First-principles data

According to r²SCAN+rVV10//rev-vdW-DF2, NCH₂CHN* → NCHCHN* + H* on Al/Ni-terminated NiAl(110) (remark: the same calculation in rev-vdW-DF2 missed its lab check) has an ETS − EIS, with the adsorbed reactant as initial state of 0.88 eV.

According to r²SCAN-D4//ωB97X-D3(BJ), gaseous GaH2(PH3) (name: dihydrido(phosphine)gallium) (remark: not checked against measurements) has a vertical ionization potential of 6.90 eV, an adiabatic ionization energy of 6.09 eV, an electron affinity (vertical) of 0.45 eV, an electron affinity (adiabatic) of 0.95 eV and a vertical photodetachment energy of the anion of 1.32 eV.

According to PBE0-D3(BJ)//ωB97X-D3(BJ), the gas-phase ion-pair formation e⁻ + Co(CO)(NO)(CNMe) → Co(NO)(CNMe)⁻ + CO⁺ + e⁻ (CNMe: methyl isocyanide) (remark: not checked against measurements) has a thermochemical threshold Eth(0 K) of 14.41 eV.

According to RPBE + harmonic transition-state theory on rescaled rev-vdW-DF2 geometries and vibrations, H penetration into Ir(100) (1.7 H atoms/nm², from its most stable site on the surface to that up to 2.15 Å deep, no tunneling) (remark: the real surface reconstructs, unlike this one; not fully relaxed) has a base-10 logarithm of the rate constant in s⁻¹ at 200 °C of -7.8, a base-10 logarithm of the rate constant in s⁻¹ at 300 °C of -4.2 and a base-10 logarithm of the rate constant in s⁻¹ at 400 °C of -1.6.

According to RPBE ΔSCF on r²SCAN+rVV10 geometries, a surface Mo atom (bonded to 2 O and 10 Mo, and to N of the adsorbate; 1.0 Å below the adsorbate-free surface's top heavy atom) beside intact adsorbed NO on half-monolayer (2×1) phase of O in triply coordinated sites on Mo(110) (coverage 0.89 per nm²) (remark: a bond of the surface opens) has a BE(Mo 3d5/2) relative to the Fermi edge with single-line experimental calibration of 228.47 eV and an EB(Mo 3d5/2) − EB(substrate Mo 3d5/2) of 0.57 eV.

At the B2GP-PLYP-D3(BJ)//ωB97X-D3(BJ) level, gaseous Hf(NH2)(NMe2)2 (name: amidobis(dimethylamido)hafnium) (remark: not checked against measurements) shows a vertical ionization potential of 5.51 eV, an adiabatic ionization energy of 5.37 eV, an electron affinity (adiabatic) of 0.25 eV and a vertical photodetachment energy of the anion of 0.43 eV.

According to r²SCAN+rVV10, a shorted capacitor of tetragonal (P4mm) PbTiO3 (001) between SrO-ended SrRuO3(001) electrodes (17 cation planes thick, ending in TiO2, at -3% biaxial strain, cubic perovskite SrRuO3 strained to fit the film, abrupt single-domain model) (remark: not checked against measurements; carriers spilled into the film in r2SCAN+rVV10, so barriers and fields reflect a pinned band edge, not the interface) has an out-of-plane polarization ratio P_mid-film/P_bulk of 79 %.

According to r²SCAN-D4//PBE0-D3(BJ), the gas-phase reaction Ge(NH2)2(NMe2)2 → Ge(NH2)2(NMe2) + NMe2 (remark: not checked against measurements) has an enthalpy of bond dissociation at 298 K of 266.8 kJ mol⁻¹.

According to scalar-relativistic PBE0, an isolated pair of neutral Na and V atoms (lowest electronic state found, spin-unrestricted) (remark: unlike r2SCAN's) has a twice the total spin projection (2S_z) at 0.9 Å of 0.00.

According to rev-vdW-DF2, adsorbed AlH(N(CH₃)₃) on RuAl(100) with Al termination (remark: this method missed its lab check) has a formation energy relative to Al(s), CH₄(g), NH₃(g) and H₂(g) of 2.20 eV.

At the r²SCAN+rVV10 level, the 180° polarization domain wall on the (010) plane of orthorhombic HfO₂ (space group No. 29, Pca2_1) (with the tetragonal pattern reversed and the polar layers in register, which is locally Pbca, at -3% biaxial strain across the polar axis) (remark: not checked against measurements) shows a DW energy of -100.6 mJ/m², a barrier for the whole wall to move one step with oxygen crossing the cation plane of 195.5 mJ/m², a polarization change across the domain wall, with oxygen crossing the cation plane of 132.6 μC/cm2 and a domain-wall expansion (wall-normal) of -4 pm.

At the PBE0-D3(BJ)//ωB97X-D3(BJ) level, the gas-phase dissociative ionization e⁻ + Sn(NMe2)4 → Sn(NMe2)3 + NMe2⁺ + 2 e⁻ (remark: not checked against measurements; a ground state's spin is unsure; the ion is taken intact, though it has a lower isomer) shows a thermochemical threshold Eth(0 K) of 10.85 eV.

At the ωB97M-V//ωB97X-D3(BJ) level, the process e⁻ + In(SiH₃)₃ → In(SiH₃)₂⁻ + SiH₃ (DEA, gas phase) (remark: not checked against measurements) shows a thermochemical threshold Eth(0 K) of 0.65 eV.

At the r²SCAN with HSE06 band edges + a polaron self-interaction correction level, Na substituting for Ti (Na(Ti)) in cubic SrTiO₃ (remark: a charge may not be stable; the host's gap is unsure; the carriers probably lie mostly on the host's atoms) shows a transition level ε(-1/-2) measured from the VBM of 0.38 eV, a transition level ε(-1/-2) measured down from the CBM of 2.95 eV, a transition level ε(-2/-3) measured from the VBM of 0.46 eV and a transition level ε(-2/-3) measured down from the CBM of 2.88 eV.

At the ωB97M-V/C-PCM//B3LYP-D4 level, the Si–Si oxidation reaction between the HO₂⁻ anion and the SiH₂(OH)–Si(SiH₃)₃ molecular cluster model of silicon in water (3 further explicit waters, etchant at 1 mol/L, multistep oxidation) (remark: this method missed its lab check; the change with temperature is unreliable) shows a log10 k (Eyring, per bond, k in s⁻¹, 80 °C, 1 M etchant) of 8.2.

According to DFT-PBEsol, Zr₂SbP (space group P6₃/mmc) (r2SCAN structure) has a ρ₀λ product along a (constant mean free path approximation) of 36.3 ×10⁻¹⁶ Ω m², a ρλ along the c axis at constant λ of 46.8 ×10⁻¹⁶ Ω m² and a ρλ (constant λ, from direction-averaged σ) of 39.2 ×10⁻¹⁶ Ω m².

At the HSE06 on r²SCAN geometries level, a Zn atom (neighbours O at 1.93, 1.94, 1.96 and 2.03 Å; nearest metal Zn at 2.91 Å; 4.52 Å from the defect) at interstitial H (charge 0; as H on metal; nearest metals Zn at 1.7 Å, In at 2.3 Å, In at 2.5 Å, In at 3.1 Å and Zn at 3.2 Å) in amorphous indium gallium zinc oxide with an atomic ratio of In:Ga:Zn = 5:1:6 (remark: a learned potential made the glass; the structure isn't a minimum in HSE06; the isotropic part lacks core polarization; this form is never the stable one in HSE06) shows a ⁶⁷Zn Fermi contact coupling constant of -2.0 MHz, a principal ⁶⁷Zn HFCC (smallest in magnitude) of -1.0 MHz, a ⁶⁷Zn hyperfine coupling Ayy (intermediate-magnitude principal value) of -2.1 MHz and a largest-magnitude ⁶⁷Zn A-tensor principal component of -2.9 MHz.

According to DLPNO-CCSD(T)/CBS//B3LYP-D4 plus ωB97M-V/SMD solvation, Si–N bond cleavage in SiH₃-NHSiH₃ (a cluster model of H-rich nitride or polysilazane) by OH⁻ in aqueous solution (3 further explicit waters, etchant at 1 mol/L, associative path) (remark: this method missed its lab check) has a ΔG of the reactant complex vs. separated reactants (25 °C) of 34.3 kJ mol⁻¹, a Gibbs free energy change at 25 °C from the separated reactants to transition state 1 (Si-O bond-forming step) of 48.4 kJ mol⁻¹, a ΔG(INT) vs. separated reactants (adduct, 25 °C) of 20.1 kJ mol⁻¹, a Gibbs energy of the Si–N cleavage/H-transfer transition state TS2 at 25 °C relative to the reactants at infinite separation of 45.0 kJ mol⁻¹ and a G(product complex) − G(separated reactants) at 25 °C of -30.6 kJ mol⁻¹.

At the LAK on r²SCAN geometries level, an O atom (bonded to 2 Ga and 1 Zn; 3.10 Å from the defect) at an O vacancy holding one H (charge -1; as H on metal; the missing O was bonded to 1 In and 2 Ga; nearest metals Ga at 1.9 Å, In at 2.5 Å, Ga at 2.7 Å, In at 3.0 Å and In at 3.6 Å) in amorphous indium gallium zinc oxide with an atomic ratio of In:Ga:Zn = 1:2:1 (remark: such values missed their lab check; a learned potential made the glass; metals trap two of the electrons, and in HSE06 such forms are almost never as stable as charge +1; includes a lasting rearrangement of the glass) shows a C_Q (e²qQ/h) of ¹⁷O of 5.04 MHz.

At the scalar-relativistic PBE0 level, an isolated neutral Zn–Pd atom pair (lowest electronic state found, head-on collision, by centre-of-mass energy) (remark: not checked against measurements) shows a turning-point distance for a collision energy of 1 eV of 1.861 Å, a turning-point distance for a collision energy of 3 eV of 1.748 Å, a turning-point distance for a collision energy of 10 eV of 1.560 Å, a turning-point distance for a collision energy of 30 eV of 1.345 Å, a turning-point distance for a collision energy of 100 eV of 1.085 Å and a turning-point distance for a collision energy of 300 eV of 0.844 Å.

At the scalar-relativistic r²SCAN level, an isolated pair of neutral Ag and Lu atoms (lowest electronic state found, classical scattering by the repulsive part of the potential, Ag striking Lu at rest, by laboratory energy) (remark: not checked against measurements) shows a nuclear stopping cross-section εn at an incident energy of 162 eV of 380 eV Å², a nuclear stopping cross-section εn at an incident energy of 485 eV of 748 eV Å², a nuclear stopping cross-section εn at an incident energy of 1617 eV of 1470 eV Å² and a nuclear stopping cross-section εn at an incident energy of 4850 eV of 2510 eV Å².

At the r²SCAN-D4/SMD//B3LYP-D4 with no outer waters level, the aqueous conversion of [Mg(C6H4O2)(H2O)4] (octahedral, singlet, ligand bound by 2 phenolic O) to [Mg(C6H4O2)(H2O)3] (trigonal bipyramidal, singlet, ligand bound by 2 phenolic O) (balanced by liquid water; ligand, in any protonation state: catecholate) (remark: not checked against measurements) shows a standard Gibbs energy difference (products − reactants) at 25 °C of 8.4 kJ mol⁻¹.

According to r²SCAN+rVV10//rev-vdW-DF2, the (10-12) surface of WAl5 (space group P6322) (outer planes as cut: Al2/AlW/Al2/Al2 at depths of 0.0/0.5/1.0/1.5 Å) (remark: not checked against measurements) has a surface formation energy (at mid-range chemical potentials) of 2.3 J/m2.

According to RPBE//rev-vdW-DF2, the reaction C2H5* → CH3* + CH2* on Ru(10-15) has an ETS − EIS, with the adsorbed reactant as initial state of 1.03 eV.

According to ωB97M-V//ωB97X-D3(BJ), the gas-phase dissociation MoCl(NCMe)2 → MoCl(NCMe) + MeCN (NCMe: acetonitrile) (remark: not checked against measurements; a ground state's spin is unsure) has a D_0 of 0.34 eV.

According to TASK, oxygen vacancy near the a-HfO₂/a-In₃GaZn₂O₈ interface (2.9 Å into the amorphous In3GaZn2O8 from interface 1, at a site bonded to 2 Ga + 2 In) (remark: one site in one model; shallow levels aren't counted; includes a wider rearrangement of the stack; a lower structure may be missing) has a stable charge state at the VBM of amorphous In₃GaZn₂O₈ of 2 e and a defect charge state with the Fermi level at the conduction band edge of amorphous In₃GaZn₂O₈ of 0.00 e.

According to PBEsol + Boltzmann transport with a constant relaxation time, Ni₂HfSb (space group P6₃/mmc) (r2SCAN structure) (remark: the same calculation in r2SCAN missed its lab check on Hall coefficients for a constant mean free path; so anisotropic that a polycrystal's value can lie far from the mean) has an ordinary RH (B ∥ a, B → 0, 295 K) of 3.81 ×10⁻¹⁰ m³/C, an ordinary Hall coefficient R0 in the low-field limit (T = 295 K, H ∥ c, negative for electrons) of 8.26 ×10⁻¹⁰ m³/C and a directional mean of the ordinary Hall coefficient for ωcτ ≪ 1 at 295 K (RH < 0 for electrons) of 5.29 ×10⁻¹⁰ m³/C.

According to HISS, B on Si's site next to interstitial H in β-Si3N4 (space group P63/m) (net spin 1 μB at charge -1 and 0 μB at charge -2, in a metastable form at charge -1) (remark: it has rearranged away from the named sites; one charge is never the lowest (negative U); the pair isn't bound at some charges) has a configuration-coordinate difference ΔQ between the q = -1 and q = -2 equilibrium geometries of 1.00 amu^½ Å and a largest atom displacement on changing charge state, -1/-2 of 0.11 Å.

According to PBE0-D3(BJ)//ωB97X-D3(BJ), dissociative electron attachment to gas-phase HfCl₃I yielding Cl⁻ and HfCl₂I (remark: not checked against measurements) has a thermochemical threshold Eth(0 K) of 1.66 eV.

According to B2GP-PLYP-D3(BJ)//ωB97X-D3(BJ), gaseous (SiF3)2O (name: hexafluorodisiloxane) has a vertical ionization potential of 14.66 eV and an adiabatic ionization energy of 13.25 eV.

According to HISS, Se substituting for O (Se(O)) in InGaZnO₄ (space group P2/m) (with its cations ordered, on the O site with 1 Ga + 3 In neighbours at a mean 2.15 Å, net spin 0 μB at charge +6 and 1 μB at charge +5, in a metastable form at charge +6) (remark: it has rearranged away from the named sites; the same atoms are lower as another defect; one charge is never the lowest (negative U); an unsure charge correction; one vibration describes it poorly; the carrier changes its orbital on the way; such barriers missed their lab check, and real ones can be far lower) has a classical hole capture barrier at charge +5 from the configuration coordinate diagram of 0.48 eV.

At the r²SCAN+rVV10//rev-vdW-DF2 level, the reaction CHCC* → CH* + C2* on Ni(111) (remark: not checked against measurements) shows a reaction energy with each species adsorbed separately of 0.19 eV.